| crystal | symmetry | case | method | remark | result |
|---|---|---|---|---|---|
| Σ41 (540)[001] symmetric tilt grain boundary in diamond-cubic Si | - | - | r2SCAN | from thin grains and few k-points, so it can be tenths of an eV off; may depend on the cell's size | highest occupied eigenvalue relative to the bulk VBM 0.14 eV; lowest unoccupied state energy referenced to the bulk conduction-band minimum -0.03 eV |
| O_i near the a-HfO2/a-SiO2 interface | - | 0.3 Å from interface 2 in a-HfO2, bonded to 2 O for q = +2 and to 1 Hf + 1 Si for q = -2, E_F at the VBM of a-HfO2, relative to O2 molecules | HSE06 | one site in one model; probably a metastable form; not checked against measurements | E^f (q = +1) 0.41 eV; E^f (q = 0) 1.16 eV |
| gas-phase reaction cyclo[C(CH2CH3)(SiH3)CHCHCHCH] → cyclo[C(SiH3)CHCHCHCH] + C2H5 | - | - | a collision-limit estimate on r2SCAN-D4//PBE0-D3(BJ) with Lindemann falloff | not checked against measurements | log k upper limit (base 10, k in s⁻¹) at 300 °C and 100 Pa N2 -2.8 |
| the second transition state in the aqueous cleavage of the Si-N bond of Si(OPO(OH)2)(OH)2-NHSiH3 (a cluster model of nitride in phosphoric acid) by water | - | 3 further explicit waters, in pure water, associative path; at this point: H transfer | B3LYP-D4/C-PCM | - | d(Si–N) for the bond to the leaving group 1.962 Å; magnitude of the imaginary wavenumber 768 cm⁻¹ |
| an O vacancy near the interface of amorphous HfO2 on amorphous InGaZn4O7 | - | 0.2 Å into the amorphous HfO2 from interface 1, total charge +2, reaction: H in the O vacancy + H on a nearby anion → the vacancy + H2 | r2SCAN | one path at one site in one model; only H's modes are counted; not checked against measurements | ZPE correction to the forward barrier (H) -0.120 eV; change in forward barrier height due to zero-point energy, deuterated -0.085 eV; zero-point vibrational energy correction to the reverse activation barrier, ordinary hydrogen (¹H) -0.038 eV; ΔZPE‡_rev (D) -0.027 eV; ΔZPE of reaction for H -0.081 eV; zero-point vibrational energy (ZPVE) correction to the energy of reaction, deuterium case -0.057 eV |
| an isolated pair of neutral Ag and Ba atoms | - | lowest electronic state found, relative to the separate atoms | scalar-relativistic PBE0 | not checked against measurements | interaction energy at a separation of 0.8 Å 717.6 eV; interaction energy at a separation of 0.9 Å 451.5 eV; interaction energy at a separation of 1 Å 282.6 eV; interaction energy at a separation of 1.1 Å 178.1 eV; interaction energy at a separation of 1.2 Å 114.0 eV; interaction energy at a separation of 1.3 Å 74.14 eV |
| clean (110)-oriented AlAs surface | - | reaction AsH2C(CH3)3(g) → AsHC(CH3)3* + H* (dissociative adsorption; AsHC(CH3)3 goes to the Al atom and H to the As atom) at two bonded surface atoms (bare Al and bare As), lateral cell area of 1.36 nm² | transition-state theory on rev-vdW-DF2//r2SCAN+rVV10 | r2SCAN+rVV10 missed its lab check on barriers | lg(k/s⁻¹), adsorbed state → TS, at 400 °C 4.9; lg(k/s⁻¹), adsorbed state → TS, at 550 °C 6.4; lg(k/s⁻¹), adsorbed state → TS, at 700 °C 7.4 |
| surface step SiI2OC(CH3)(CHC(CH3)(O))* → acac* + SiI2* on the Ni/Si-terminated NiSi(111) surface | - | acac: acetylacetonate | rev-vdW-DF2 | not checked against measurements; the surface itself rearranges; a bond is so stretched that an adsorbate may be little more than its pieces | energy change of the surface reaction, each species adsorbed on its own -0.33 eV |
| B2CLaPt2 | I4/mmm | r2SCAN-relaxed structure | LAK + Boltzmann transport with a constant relaxation time | the same calculation in r2SCAN missed its lab check on Hall coefficients for a constant mean free path | weak-field ordinary Hall coefficient at 295 K with the magnetic field along the a axis -0.795 ×10⁻¹⁰ m³/C; normal Hall coefficient at 295 K in a weak magnetic field parallel to c (negative for n-type conduction) -2.22 ×10⁻¹⁰ m³/C; direction-averaged initial slope dρ_H/dB of the ordinary Hall resistivity at 295 K (negative if electron-like) -1.27 ×10⁻¹⁰ m³/C |
| bare rutile SnO2(110) | - | ordered monolayer of the phosphonic acid C18H39O3P (R-PO(OH)2 → RPO3H* + H*, R = octadecyl, H* on a surface anion), packing density 2.33 molecules/nm², 1 per supercell | optB88-vdW on rev-vdW-DF2 geometries | this kind of calculation missed its lab check; sensitive to the slab's thickness; such changes were mostly too negative; protons moved, so the layer isn't quite the equation's product | work function change upon coating (vacuum level shift, no band bending) -1.21 eV |
| bare Ru(0001) | - | O atom (bonded to 3 Ru of the surface; one of 2 alike) of reacted O2 (split into 2 × O (on Ru)), coverage 0.99 per nm² | r2SCAN on r2SCAN+rVV10 geometries | other products may be lower | Bader effective charge of oxygen in the ground state -0.83 e; Bader atomic charge q(O) in the core-hole final state, hole charge counted -0.64 e; core-hole-induced increase in the adsorbate's Bader electron count (overestimates CT) 0.82 |
| an isolated pair of neutral Se and In atoms | - | lowest electronic state found, relative to the separate atoms | scalar-relativistic LDA | not checked against measurements; the basis may hold a barely bound electron too tightly | interaction energy at a separation of 0.4 Å 4783.0 eV |
| surface step CCCH2CH(O)O* + O* → CCCHCH(O)O* + OH* on the (110) face of tungsten | - | - | harmonic transition-state theory on optB88-vdW//rev-vdW-DF2 | the same calculation in rev-vdW-DF2 missed its lab check on barriers | base-10 logarithm of the per-site forward rate constant in s⁻¹ at 200 °C and unit coverages -9.4; base-10 logarithm of the per-site forward rate constant in s⁻¹ at 300 °C and unit coverages -5.5; base-10 logarithm of the per-site forward rate constant in s⁻¹ at 400 °C and unit coverages -2.7; 300 °C reverse rate constant per site at unit coverages, log10(k/s⁻¹) 7.3 |
| C dangling bond with three Si back bonds near the interface of SiO2 on 4H-SiC{0001} polar faces | - | 0.8 Å into the 4H-SiC from interface 2, the C face, (000-1), of 4H-SiC against SiO2, total charge 0, reaction: C-H + H2O → C-OH + H2 | r2SCAN | one path at one site in one model; the reactants have a lower arrangement; only H's modes are counted, with one too many at the saddle; not checked against measurements | ZPE correction to the forward barrier (H) -0.182 eV; change in forward barrier height due to zero-point energy, deuterated -0.129 eV; zero-point vibrational energy correction to the reverse activation barrier, ordinary hydrogen (¹H) 0.108 eV; ΔZPE‡_rev (D) 0.076 eV; ΔZPE of reaction for H -0.290 eV; zero-point vibrational energy (ZPVE) correction to the energy of reaction, deuterium case -0.205 eV |
| hydroxylated monoclinic ZrO2(-111) with 4.5 bridging OH nm⁻² | - | reaction O-[C5H13O2Si]* + Hf(NMe2)4 → O-Hf(NMe2)3* + [C5H13O2Si]NMe2* (Hf(NMe2)4 = tetrakis(dimethylamido)hafnium) at a full inhibitor layer of trimethoxy(propyl)silane (bound by Si(nPr)(OMe)3 + H* → SiC5H13O2* + CH4O; 2.3 per nm²), less one molecule per cell,, slab cell with a surface area of 1.33 nm² | ωB97M-V//r2SCAN+rVV10 | not checked against measurements; from a constrained structure, not a true saddle; the true top may be higher | E_TS relative to the separated reactants 0.12 eV; E_a from the adsorbed state 2.94 eV |
| rutile TiO2 with 1 Ti replaced by Er and 1 by Ta in a supercell of 8 formula units | - | lowest-energy config. found, stress = 0, SG Cm, ideal rutile axes, a ≤ b | PBEsol | not checked against measurements; undoped rutile TiO2 comes out much too soft; includes local shifts around the defects | site-averaged Ti polar displacement δ_a 0.034 Å; mean Ti polar displacement along the b axis 0.034 Å; average c-axis polar displacement of titanium atoms 0.008 Å |
| a-InGaZnO4 (cooling rate 3 K/ps) | - | O atom (bonded to 3 In and 1 Zn; 2.91 Å from the defect) at interstitial H (charge -1; as H on metal; nearest metals In at 1.9 Å, Zn at 1.9 Å, Zn at 2.5 Å, In at 3.2 Å and In at 3.3 Å) | LAK on r2SCAN geometries | such values missed their lab check; a learned potential made the glass; usually not the lowest form at this charge; includes a lasting rearrangement of the glass; the sign means little, as η is near 1 | C_Q(¹⁷O) 2.15 MHz |
| Ge | Fd-3m | 1/2[1-10](111) slip, glide set | LDA on r2SCAN geometries | not checked against measurements | γ_us (normal and lateral relaxation) 1543 mJ/m² |
| Ga dangling bond (backed by two As and one O) with added H near the interface of Al2O3 on cation-terminated In0.5Ga0.5As(001) | - | 0.3 Å into In0.5Ga0.5As from its cation-terminated (001) underside, which forms interface 2 with Al2O3 | HSE06 | one site in one model; a lower structure may be missing; not checked against measurements | binding energy (positive if bound) relative to interstitial H 7.3 Å into the In0.5Ga0.5As (Fermi level at the VBM of In0.5Ga0.5As) 0.21 eV; binding energy (positive if bound) relative to interstitial H 7.3 Å into the In0.5Ga0.5As (Fermi level at mid-gap of In0.5Ga0.5As) 0.73 eV; binding energy (positive if bound) relative to interstitial H 7.3 Å into the In0.5Ga0.5As (Fermi level at the CBM of In0.5Ga0.5As) 1.25 eV |
| the reaction cyclo[C(CHC)CCHCHCH]* → cyclo[C(CHC)CCCHCH]* + H* on Ir(111) | - | - | harmonic transition-state theory on RPBE//rev-vdW-DF2 | - | log10 k_fwd (s⁻¹) at 200 °C 6.3; log10 k_fwd (s⁻¹) at 300 °C 7.8; log10 k_fwd (s⁻¹) at 400 °C 8.8; 300 °C reverse rate constant per site at unit coverages, log10(k/s⁻¹) 6.3 |
| gas-phase ion-pair formation e⁻ + Ge(tBu)Cl3 → Ge(tBu)Cl2⁺ + Cl⁻ + e⁻ | - | - | B2GP-PLYP-D3(BJ)//ωB97X-D3(BJ) | not checked against measurements | thermochemical threshold at 0 K 7.80 eV |
| a-Si3N4 with 4.3 NH2/nm² and 4.3 NH/nm² | - | etch step (*N)3Si(NH2) + H2O(g) → (*N)2Si(NH2)(OH) + *NH (H2O breaking the Si-N back bond), initial d(Si-N) = 1.72, 1.75, 1.77, 1.77 Å at the reacting Si, 1.77 Å bond broken, cell area 1.16 nm² | r2SCAN+rVV10 | not checked against measurements; its edge-sharing tetrahedra may be unusually reactive; one patch of a glass that a learned potential made; one site of one small amorphous model; the surface is metastable, as it has a lower form | ΔE_rxn from isolated reactants to product 0.81 eV |
| interstitial O in amorphous Ga-Zn oxide (Ga:Zn = 2:1) | - | at a site where it rests at charge 0 as a peroxide ion, with O bonded to Zn at 1.94 Å, Ga at 2.20 Å, and O bonded to Ga at 1.90 Å, Zn at 2.00 Å | r2SCAN | a learned potential made the glass; not checked against measurements, and a related check on crystals missed; a single hole may be bound too weakly; one site in one model | (0/-) thermodynamic transition level below the conduction band edge 0.80 eV; (-/2-) thermodynamic transition level below the conduction band edge 1.32 eV; (0/-) thermodynamic transition level above the valence band edge 1.24 eV; (-/2-) thermodynamic transition level above the valence band edge 0.72 eV |
| chlorine interstitial defect in a-In-Zn-O, In/Zn = 1/2 | - | at a site where it rests at charge -1 as a chloride ion, with Cl bonded to Zn at 2.26 Å, Zn at 2.63 Å, Zn at 2.83 Å, In at 2.87 Å, Fermi level at the conduction band minimum, against ½Cl2 | r2SCAN | a learned potential made the glass; not checked against measurements; one site in one model | defect formation energy E^f[X^q] for q = -1 -0.49 eV |